Compound; Symmetry; Method; Remark; Result
Lu5Tc2O12 (lutetium technetium oxide); C2/m; r²SCAN shifted to the HSE06 gap; -; "calculated onset above band gap 0.27 eV; onset of direct absorption at 10 per μm 1.99 eV; direct absorption at 589 nm 11 per μm; efficiency of an ideal solar cell 0.5 μm thick by direct absorption 20.9 %"
Pb2CeMnO6; C2/m; r²SCAN+U shifted to the HSE06 gap; -; "calculated onset above band gap 0.22 eV; onset of direct absorption at 10 per μm 3.16 eV; direct absorption at 589 nm 0.00 per μm; efficiency of an ideal solar cell 0.5 μm thick by direct absorption 7.2 %"
Tl2YAcSe4 (thallium yttrium actinium selenide); P2/m; r²SCAN+rVV10 shifted to the HSE06 gap; -; "calculated onset above band gap 0.82 eV; onset of direct absorption at 10 per μm 3.45 eV; direct absorption at 589 nm 0.00 per μm; efficiency of an ideal solar cell 0.5 μm thick by direct absorption 7.3 %"
ordered Ba3Sb1.5As0.5; P21/c; r²SCAN+rVV10 shifted to the HSE06 gap; -; "calculated onset above band gap 0.16 eV; onset of direct absorption at 10 per μm 1.95 eV; direct absorption at 589 nm 16 per μm; efficiency of an ideal solar cell 0.5 μm thick by direct absorption 28.6 %"
LiBiPt2O4 (lithium bismuth platinum oxide); P4/nmm; r²SCAN shifted to the HSE06 gap+SOC; -; "calculated onset above band gap 0.64 eV; onset of direct absorption at 10 per μm 2.10 eV; direct absorption at 589 nm 10 per μm; efficiency of an ideal solar cell 0.5 μm thick by direct absorption 14.9 %"
C36H34N2; P-1; r²SCAN+rVV10 shifted to the HSE06 gap; -; "calculated onset above band gap 0.04 eV; onset of direct absorption at 10 per μm 2.91 eV; direct absorption at 589 nm 0.00 per μm; efficiency of an ideal solar cell 0.5 μm thick by direct absorption 5.5 %"
intermetallic RbGa3; I-4m2; r²SCAN shifted to the HSE06 gap; -; "calculated onset above band gap 0.22 eV; onset of direct absorption at 10 per μm 0.89 eV; direct absorption at 589 nm 52 per μm; efficiency of an ideal solar cell 0.5 μm thick by direct absorption 15.2 %"
Fr2Ag2ZrTe4 (francium silver zirconium telluride); C222; r²SCAN+rVV10 shifted to the HSE06 gap; -; "calculated onset above band gap 0.50 eV; onset of direct absorption at 10 per μm 2.79 eV; direct absorption at 589 nm 0.00 per μm; efficiency of an ideal solar cell 0.5 μm thick by direct absorption 10.3 %"
BaBiAlSe4; P21/m; r²SCAN+rVV10 shifted to the HSE06 gap; -; "calculated onset above band gap 0.34 eV; onset of direct absorption at 10 per μm 2.58 eV; direct absorption at 589 nm 0.00 per μm; efficiency of an ideal solar cell 0.5 μm thick by direct absorption 12.6 %"
MoO3; Cmcm; r²SCAN+rVV10 shifted to the HSE06 gap; -; "calculated onset above band gap 0.95 eV; onset of direct absorption at 10 per μm 2.19 eV; efficiency of an ideal solar cell 0.5 μm thick by direct absorption 9.8 %"
C26H16N2S2; P-1; r²SCAN+rVV10 shifted to the HSE06 gap; -; "calculated onset above band gap 0.00 eV; onset of direct absorption at 10 per μm 2.19 eV; direct absorption at 589 nm 0.00 per μm; efficiency of an ideal solar cell 0.5 μm thick by direct absorption 18.8 %"
AgTaS3 (silver tantalum sulfide); Pnma; r²SCAN shifted to the HSE06 gap; -; "calculated onset above band gap 0.02 eV; onset of direct absorption at 10 per μm 1.64 eV; direct absorption at 589 nm 14 per μm; efficiency of an ideal solar cell 0.5 μm thick by direct absorption 32.9 %"
C32H34N4O6; P-1; r²SCAN+rVV10 shifted to the HSE06 gap; -; "calculated onset above band gap 0.94 eV; onset of direct absorption at 10 per μm 3.55 eV; direct absorption at 589 nm 0.00 per μm; efficiency of an ideal solar cell 0.5 μm thick by direct absorption 3.7 %"
Br4Cl2ReTl2; C2/m; r²SCAN+rVV10 shifted to the HSE06 gap; -; "calculated onset above band gap 0.47 eV; onset of direct absorption at 10 per μm 3.01 eV; direct absorption at 589 nm 0.00 per μm; efficiency of an ideal solar cell 0.5 μm thick by direct absorption 4.8 %"
K2CaUTe4 (potassium calcium uranium telluride); P2/m; r²SCAN+rVV10 shifted to the HSE06 gap; -; "calculated onset above band gap 0.44 eV; onset of direct absorption at 10 per μm 2.66 eV; direct absorption at 589 nm 0.41 per μm; efficiency of an ideal solar cell 0.5 μm thick by direct absorption 14.6 %"
ClNpS2Tl; P21/m; r²SCAN+rVV10 shifted to the HSE06 gap; -; "calculated onset above band gap 0.03 eV; onset of direct absorption at 10 per μm 2.79 eV; direct absorption at 589 nm 0.00 per μm; efficiency of an ideal solar cell 0.5 μm thick by direct absorption 17.2 %"
Rb2K3CuAs2; P63/mmc; r²SCAN+rVV10 shifted to the HSE06 gap; -; "calculated onset above band gap 0.74 eV; onset of direct absorption at 10 per μm 2.09 eV; direct absorption at 589 nm 10 per μm; efficiency of an ideal solar cell 0.5 μm thick by direct absorption 15.1 %"
Li3LuAs2 (lithium lutetium arsenide); P-3m1; r²SCAN shifted to the HSE06 gap; -; "calculated onset above band gap 1.30 eV; onset of direct absorption at 10 per μm 2.09 eV; direct absorption at 589 nm 10 per μm; efficiency of an ideal solar cell 0.5 μm thick by direct absorption 5.0 %"
La4FeSb2S10; Pbcm; r²SCAN shifted to the HSE06 gap; -; "calculated onset above band gap 0.00 eV; onset of direct absorption at 10 per μm 2.07 eV; efficiency of an ideal solar cell 0.5 μm thick by direct absorption 20.1 %"
Fr2NbF6 (francium niobium fluoride); C2/m; r²SCAN shifted to the HSE06 gap; -; "calculated onset above band gap 0.04 eV; onset of direct absorption at 10 per μm 8.05 eV; direct absorption at 589 nm 0.00 per μm; efficiency of an ideal solar cell 0.5 μm thick by direct absorption 2.1 %"
KTlCu2Cl6; R-3; r²SCAN+rVV10 shifted to the HSE06 gap; -; "calculated onset above band gap 0.08 eV; onset of direct absorption at 10 per μm 1.45 eV; direct absorption at 589 nm 33 per μm; efficiency of an ideal solar cell 0.5 μm thick by direct absorption 29.7 %"
Li3LaPu2S6 (lithium lanthanum plutonium sulfide); C2/m; r²SCAN shifted to the HSE06 gap; -; "calculated onset above band gap 0.09 eV; onset of direct absorption at 10 per μm 3.26 eV; direct absorption at 589 nm 0.00 per μm; efficiency of an ideal solar cell 0.5 μm thick by direct absorption 11.0 %"
Cu2ScO4 (copper scandium oxide); C2/c; r²SCAN shifted to the HSE06 gap; -; "calculated onset above band gap 0.07 eV; onset of direct absorption at 10 per μm 2.04 eV; direct absorption at 589 nm 22 per μm; efficiency of an ideal solar cell 0.5 μm thick by direct absorption 19.5 %"
EuNi2V2O8 (europium nickel vanadium oxide); R-3; r²SCAN+U shifted to the HSE06 gap; -; "calculated onset above band gap 0.01 eV; onset of direct absorption at 10 per μm 1.78 eV; direct absorption at 589 nm 8.7 per μm; efficiency of an ideal solar cell 0.5 μm thick by direct absorption 23.1 %"
Cu2TcBr6 (copper technetium bromide); R-3; r²SCAN+rVV10 shifted to the HSE06 gap; -; "calculated onset above band gap 0.07 eV; onset of direct absorption at 10 per μm 1.81 eV; direct absorption at 589 nm 43 per μm; efficiency of an ideal solar cell 0.5 μm thick by direct absorption 27.3 %"
Rb3TlRu2O8 (rubidium thallium ruthenium oxide); P-3m1; r²SCAN shifted to the HSE06 gap; -; "calculated onset above band gap 0.00 eV; onset of direct absorption at 10 per μm 2.68 eV; direct absorption at 589 nm 0.00 per μm; efficiency of an ideal solar cell 0.5 μm thick by direct absorption 11.2 %"
CdAlNpO6 (cadmium aluminum neptunium oxide); P-31c; r²SCAN shifted to the HSE06 gap; -; "calculated onset above band gap 0.10 eV; onset of direct absorption at 10 per μm 3.76 eV; direct absorption at 589 nm 0.00 per μm; efficiency of an ideal solar cell 0.5 μm thick by direct absorption 7.8 %"
RbPdHCl6; P-1; r²SCAN+rVV10 shifted to the HSE06 gap; -; "calculated onset above band gap 0.30 eV; onset of direct absorption at 10 per μm 2.54 eV; direct absorption at 589 nm 0.00 per μm; efficiency of an ideal solar cell 0.5 μm thick by direct absorption 13.1 %"
Sr3Bi2Se6 (strontium bismuth selenide); R-3m; r²SCAN shifted to the HSE06 gap+SOC; -; "calculated onset above band gap 0.04 eV; onset of direct absorption at 10 per μm 1.69 eV; direct absorption at 589 nm 17 per μm; efficiency of an ideal solar cell 0.5 μm thick by direct absorption 19.8 %"
Sm2DyYN4 (samarium dysprosium yttrium nitride); P2/m; r²SCAN shifted to the HSE06 gap; 4f levels left out; "calculated onset above band gap 0.23 eV; onset of direct absorption at 10 per μm 1.15 eV; direct absorption at 589 nm 22 per μm; efficiency of an ideal solar cell 0.5 μm thick by direct absorption 22.0 %"
MgSn2Se4 (magnesium tin selenide); C2/m; r²SCAN+rVV10 shifted to the HSE06 gap; -; "calculated onset above band gap 0.37 eV; onset of direct absorption at 10 per μm 1.42 eV; direct absorption at 589 nm 42 per μm; efficiency of an ideal solar cell 0.5 μm thick by direct absorption 17.7 %"
Ba7Nb(BO3)6; R-3; r²SCAN shifted to the HSE06 gap; -; "calculated onset above band gap 2.25 eV; onset of direct absorption at 10 per μm 6.06 eV; direct absorption at 589 nm 0.00 per μm; efficiency of an ideal solar cell 0.5 μm thick by direct absorption 0.3 %"